{"compound": "orthorhombic B2LaRu2", "space_group": "Fddd", "method": "DFT-r2SCAN", "energy of formation [eV/atom]": -0.59}
{"compound": "tetragonal Br2Pt2Se", "space_group": "I-4m2", "method": "DFT-r2SCAN", "energy of formation [eV/atom]": -0.37}